Computed values

| Compound | Symmetry | Functional | Result |
|---|---|---|---|
| Cu2HgIn2S5 | Cm | DFT (r2SCAN) | average QTAIM atomic volume of Cu 14.3 Å^3; average QTAIM atomic volume of Hg 24.6 Å^3; average QTAIM atomic volume of In 19.1 Å^3; average QTAIM atomic volume of S 26.0 Å^3 |
| YAgAu | I4mm | DFT (r2SCAN) | average QTAIM atomic volume of Y 14.8 Å^3; average QTAIM atomic volume of Ag 22.1 Å^3; average QTAIM atomic volume of Au 26.1 Å^3 |
| Pd₅GeBi | P4/mmm, No. 123 | DFT (r2SCAN) | average QTAIM atomic volume of Pd 17.2 Å^3; average QTAIM atomic volume of Ge 12.6 Å^3; average QTAIM atomic volume of Bi 19.2 Å^3 |
| NiNaCs₂Cl₆ | P-3m1, No. 164 | r2SCAN+U+rVV10 | average QTAIM atomic volume of Cs 36.8 Å^3; average QTAIM atomic volume of Na 8.2 Å^3; average QTAIM atomic volume of Ni 9.5 Å^3; average QTAIM atomic volume of Cl 30.1 Å^3 |
| Ga₂PtMg₃Y₃ | P-62m, No. 189 | DFT (r2SCAN) | average QTAIM atomic volume of Y 17.7 Å^3; average QTAIM atomic volume of Mg 7.6 Å^3; average QTAIM atomic volume of Pt 46.0 Å^3; average QTAIM atomic volume of Ga 38.5 Å^3 |
| AlMo₅ | C2/m, No. 12 | DFT (r2SCAN) | average QTAIM atomic volume of Mo 16.5 Å^3; average QTAIM atomic volume of Al 10.3 Å^3 |
| AgGaO(SeO4) | C2/c | DFT (r2SCAN) | average QTAIM atomic volume of Ag 17.4 Å^3; average QTAIM atomic volume of Ga 7.6 Å^3; average QTAIM atomic volume of Se 8.0 Å^3; average QTAIM atomic volume of O 13.1 Å^3 |
| Ni₉FeY₂ | Cmmm, No. 65 | DFT (r2SCAN) | average QTAIM atomic volume of Y 14.1 Å^3; average QTAIM atomic volume of Fe 12.9 Å^3; average QTAIM atomic volume of Ni 13.3 Å^3 |
| Pt₄Ca₃Si₂ | C2/m, No. 12 | DFT (r2SCAN) | average QTAIM atomic volume of Ca 13.0 Å^3; average QTAIM atomic volume of Pt 28.3 Å^3; average QTAIM atomic volume of Si 13.2 Å^3 |
| SrThP2 | R-3m | r2SCAN+rVV10 | average QTAIM atomic volume of Sr 19.4 Å^3; average QTAIM atomic volume of Th 22.4 Å^3; average QTAIM atomic volume of P 34.0 Å^3 |
| PtSc₃ | Cmcm, No. 63 | DFT (r2SCAN) | average QTAIM atomic volume of Sc 17.0 Å^3; average QTAIM atomic volume of Pt 36.2 Å^3 |
| CuIr₃Ba₂Sb₄ | P-4m2, No. 115 | DFT (r2SCAN) | average QTAIM atomic volume of Ba 24.6 Å^3; average QTAIM atomic volume of Ir 25.0 Å^3; average QTAIM atomic volume of Cu 16.2 Å^3; average QTAIM atomic volume of Sb 23.2 Å^3 |
| Ga₄AgCa | Cmcm, No. 63 | DFT (r2SCAN) | average QTAIM atomic volume of Ca 14.0 Å^3; average QTAIM atomic volume of Ag 21.2 Å^3; average QTAIM atomic volume of Ga 20.2 Å^3 |
| BiLa₂Cs₃Te₆ | C2/m, No. 12 | r2SCAN+rVV10 | average QTAIM atomic volume of Cs 41.1 Å^3; average QTAIM atomic volume of La 24.1 Å^3; average QTAIM atomic volume of Bi 27.2 Å^3; average QTAIM atomic volume of Te 51.0 Å^3 |
| CrMnAgCl₆ | P-31c, No. 163 | r2SCAN+U | average QTAIM atomic volume of Ag 19.8 Å^3; average QTAIM atomic volume of Mn 11.3 Å^3; average QTAIM atomic volume of Cr 9.2 Å^3; average QTAIM atomic volume of Cl 27.2 Å^3 |
| NaSeF₅ | Pnma, No. 62 | DFT (r2SCAN) | average QTAIM atomic volume of Na 8.3 Å^3; average QTAIM atomic volume of Se 13.1 Å^3; average QTAIM atomic volume of F 15.6 Å^3 |
| Al₇Ru₅Zr₆ | P6₃/mcm, No. 193 | DFT (r2SCAN) | average QTAIM atomic volume of Zr 15.0 Å^3; average QTAIM atomic volume of Ru 28.9 Å^3; average QTAIM atomic volume of Al 9.5 Å^3 |
| BeLuTlF₆ | P2₁/m, No. 11 | DFT (r2SCAN) | average QTAIM atomic volume of Tl 26.9 Å^3; average QTAIM atomic volume of Lu 11.1 Å^3; average QTAIM atomic volume of Be 1.3 Å^3; average QTAIM atomic volume of F 13.6 Å^3 |
| Pd5BiTe | P4/mmm | DFT (r2SCAN) | average QTAIM atomic volume of Pd 17.9 Å^3; average QTAIM atomic volume of Bi 19.8 Å^3; average QTAIM atomic volume of Te 19.9 Å^3 |
| La2PS | R-3m | r2SCAN+rVV10 | average QTAIM atomic volume of La 22.4 Å^3; average QTAIM atomic volume of P 31.6 Å^3; average QTAIM atomic volume of S 29.4 Å^3 |
| Y₂Ba₂Ge₄O₁₃ | C2/c, No. 15 | DFT (r2SCAN) | average QTAIM atomic volume of Ba 24.1 Å^3; average QTAIM atomic volume of Y 12.5 Å^3; average QTAIM atomic volume of Ge 7.9 Å^3; average QTAIM atomic volume of O 15.1 Å^3 |
| ScPdZn | Cmcm | DFT (r2SCAN) | average QTAIM atomic volume of Sc 11.4 Å^3; average QTAIM atomic volume of Pd 23.8 Å^3; average QTAIM atomic volume of Zn 16.0 Å^3 |
| BiBa₇Te₅ | Cmcm, No. 63 | r2SCAN+rVV10 | average QTAIM atomic volume of Ba 33.2 Å^3; average QTAIM atomic volume of Bi 70.4 Å^3; average QTAIM atomic volume of Te 56.0 Å^3 |
| Ga₂Ni₄ZrHf | P-6m2, No. 187 | DFT (r2SCAN) | average QTAIM atomic volume of Hf 13.4 Å^3; average QTAIM atomic volume of Zr 13.5 Å^3; average QTAIM atomic volume of Ni 14.5 Å^3; average QTAIM atomic volume of Ga 14.4 Å^3 |
| YMn2AsN | Cmcm | DFT (r2SCAN) | average QTAIM atomic volume of Y 14.5 Å^3; average QTAIM atomic volume of Mn 12.2 Å^3; average QTAIM atomic volume of As 22.1 Å^3; average QTAIM atomic volume of N 14.2 Å^3 |
| Mo₆AuTe₆ | C2, No. 5 | r2SCAN+rVV10 | average QTAIM atomic volume of Au 23.9 Å^3; average QTAIM atomic volume of Mo 15.2 Å^3; average QTAIM atomic volume of Te 35.3 Å^3 |
| InCu₂Nd | Fm-3m, No. 225 | DFT (r2SCAN) | average QTAIM atomic volume of Nd 19.0 Å^3; average QTAIM atomic volume of Cu 17.5 Å^3; average QTAIM atomic volume of In 22.3 Å^3 |
| Cu₃PtU₂Si₄ | P-4m2, No. 115 | DFT (r2SCAN) | average QTAIM atomic volume of U 20.4 Å^3; average QTAIM atomic volume of Pt 21.4 Å^3; average QTAIM atomic volume of Cu 13.0 Å^3; average QTAIM atomic volume of Si 15.3 Å^3 |
| Os₂Ca₂Ge₂C | C2/m, No. 12 | DFT (r2SCAN) | average QTAIM atomic volume of Ca 13.4 Å^3; average QTAIM atomic volume of Os 22.3 Å^3; average QTAIM atomic volume of Ge 21.2 Å^3; average QTAIM atomic volume of C 13.3 Å^3 |
| ZnPd₄Sr₂Ge₃ | P-4m2, No. 115 | DFT (r2SCAN) | average QTAIM atomic volume of Sr 18.2 Å^3; average QTAIM atomic volume of Pd 21.9 Å^3; average QTAIM atomic volume of Zn 15.5 Å^3; average QTAIM atomic volume of Ge 19.2 Å^3 |
| Ga₄Ir₂CoCa | R-3m, No. 166 | DFT (r2SCAN) | average QTAIM atomic volume of Ca 14.2 Å^3; average QTAIM atomic volume of Co 11.3 Å^3; average QTAIM atomic volume of Ir 24.0 Å^3; average QTAIM atomic volume of Ga 14.6 Å^3 |
| Sr3Y3ScS8 | R-3m | DFT (r2SCAN) | average QTAIM atomic volume of Sr 18.7 Å^3; average QTAIM atomic volume of Y 15.1 Å^3; average QTAIM atomic volume of Sc 10.7 Å^3; average QTAIM atomic volume of S 32.1 Å^3 |